Crystal  Space group  System  measured  Theory  Remark  Result
Pb3Y  Pm-3m  -  -  GGA-PBEsol  -  average DOS within approximately ±0.2 eV of the Fermi level 0.589 states/eV per atom; direction-averaged ωp 6.879 eV; orientationally averaged ρλ figure of merit 9.918 10⁻¹⁶ Ω m²
HfNbCN  R3m  +4.5% biaxial strain in the (0001) plane, other dimensions held  -  GGA-PBE  -  average DOS within approximately ±0.2 eV of the Fermi level 0.369 states/eV per atom; average Fermi velocity 6.160 10⁵ m/s
Sr2RuSnO6  C2/m  -  -  revPBE  -  average DOS within approximately ±0.2 eV of the Fermi level 0.502 states/eV per atom; spin polarisation in the vicinity of the Fermi level -99.94 %; maximum atom-resolved spin moment 1.292 Bohr magnetons
GaCa3  Fm-3m  under 2 GPa pressure  -  r²SCAN  -  average DOS within approximately ±0.2 eV of the Fermi level 0.686 states/eV per atom; average Fermi velocity 3.704 10⁵ m/s
NbSnS2Se2  P3m1  under 2 GPa pressure  -  PBE+D3(BJ)  -  average DOS within approximately ±0.2 eV of the Fermi level 0.503 states/eV per atom
Ba3C  P63/mcm  -  -  DFT-LDA  -  average DOS within approximately ±0.2 eV of the Fermi level 0.910 states/eV per atom
Fe2Mn  P-3m1  -0.75% equibiaxial strain in (0001)  -  DFT-LDA  -  average DOS within approximately ±0.2 eV of the Fermi level 1.475 states/eV per atom; average Fermi velocity 2.508 10⁵ m/s; spin polarisation in the vicinity of the Fermi level 42.72 %; maximum atom-resolved spin moment 1.939 Bohr magnetons
Mg3In3Si2  Pm  -1.2% biaxial strain in the (001) plane  -  GGA-PBE  -  average DOS within approximately ±0.2 eV of the Fermi level 0.360 states/eV per atom; energy relative to the unstrained structure 1.573 meV atom⁻¹; mean in-plane stress σ∥ (positive = tensile) -0.964 GPa
Cu3Au-type InPt3  -  -  -  RPBE+SOC  -  average DOS within approximately ±0.2 eV of the Fermi level 0.718 states/eV per atom; average Fermi velocity 3.399 10⁵ m/s
Mn2CoAu  P4/mmm  -  -  GGA-PBEsol  not the ground state  average DOS within approximately ±0.2 eV of the Fermi level 0.503 states/eV per atom; average Fermi velocity 4.581 10⁵ m/s; spin polarisation in the vicinity of the Fermi level -17.69 %; maximum atom-resolved spin moment 3.371 Bohr magnetons
InScZrC  P-6m2  -3% equibiaxial strain in (10-10)  -  r²SCAN  -  average DOS within approximately ±0.2 eV of the Fermi level 0.533 states/eV per atom; mean in-plane stress σ∥ (positive = tensile) -8.011 GPa
MnNi2SnS6  Cm  +3% biaxial strain in the (001) plane  -  DFT-LDA  -  average DOS within approximately ±0.2 eV of the Fermi level 0.541 states/eV per atom
Rh2LaAs2  P4/nmm  (001) biaxial strain, ε∥ = +1.5%, ε⊥ = 0  -  DFT-LDA  -  average DOS within approximately ±0.2 eV of the Fermi level 0.758 states/eV per atom
NbHfPb2O6  P4/mmm  sheared by +2.25% between the [110] and [001] axes  -  GGA-PBE  -  average DOS within approximately ±0.2 eV of the Fermi level 0.356 states/eV per atom; energy relative to the unstrained structure -0.737 meV atom⁻¹; shear component of the stress tensor 0.336 GPa
AlFeLu2O6  I4/m  -  -  GGA-PBEsol  not the ground state  average DOS within approximately ±0.2 eV of the Fermi level 0.553 states/eV per atom; spin polarisation in the vicinity of the Fermi level -66.08 %; maximum atom-resolved spin moment 2.614 Bohr magnetons
GaSbTe3  R3m  in the InSbTe3 lattice  -  vdW-DF-C09  -  average DOS within approximately ±0.2 eV of the Fermi level 0.327 states/eV per atom
VZrSi2  Pmmm  -  -  vdW-DF-cx  -  average DOS within approximately ±0.2 eV of the Fermi level 0.728 states/eV per atom; average Fermi velocity 3.832 10⁵ m/s
Sn2GePb  P3m1  -  -  DFT-LDA  -  average DOS within approximately ±0.2 eV of the Fermi level 0.254 states/eV per atom; average Fermi velocity 4.077 10⁵ m/s
iron(II) chloride  P42/mnm  -  FeCl2 (hexagonal, R-3m): ordered moment = 4.4 μB (for Fe, neutron diffraction)  GGA-PBEsol  not the ground state  average DOS within approximately ±0.2 eV of the Fermi level 1.218 states/eV per atom; spin polarisation in the vicinity of the Fermi level -100 %; maximum atom-resolved spin moment 3.431 Bohr magnetons
fcc Sb  Fm-3m  -  -  PBEsol+SOC  -  average DOS within approximately ±0.2 eV of the Fermi level 0.681 states/eV per atom; average Fermi velocity 13.77 10⁵ m/s
V2S2SeTe  -  atomically thin sheet  -  GGA-PBE  -  average DOS within approximately ±0.2 eV of the Fermi level 0.434 states/eV per atom; spin polarisation in the vicinity of the Fermi level -40.47 %; maximum atom-resolved spin moment 0.826 Bohr magnetons
titanium monoaluminide  P-6m2  under 12 GPa pressure  -  GGA-PBE  -  average DOS within approximately ±0.2 eV of the Fermi level 1.126 states/eV per atom; average Fermi velocity 3.162 10⁵ m/s
GeSi4C4Sn  Imm2  -  -  GGA-PBE  -  average DOS within approximately ±0.2 eV of the Fermi level 0.094 states/eV per atom
CrVB7C  Pm  +1.5% equibiaxial strain in (001)  -  GGA-PBE  -  average DOS within approximately ±0.2 eV of the Fermi level 0.134 states/eV per atom